{"formula": "Ni9Ge4B2", "sg": "I-42m, #121", "xc": "DFT-r2SCAN", "optical reflectivity R at 450 nm [%]": 47, "optical reflectivity R at 550 nm [%]": 52, "optical reflectivity R at 633 nm [%]": 56, "optical reflectivity R at 650 nm [%]": 56}
{"formula": "C13H21Cl2Ir", "sg": "P-1, #2", "xc": "DFT-HSE06", "calculated minimum direct band gap [eV]": 3.84, "calculated band gap in the presence of spin-orbit coupling [eV]": 3.68, "calculated minimum direct band gap with spin-orbit coupling [eV]": 3.69}
{"formula": "CoIr2", "sg": "P-3m1, #164", "xc": "DFT-r2SCAN", "formation energy per atom [eV/atom]": 0.0}
{"formula": "Ba2CmTiO6", "sg": "Fm-3m, #225", "xc": "DFT-r2SCAN", "average volume per atom [A^3/atom]": 15}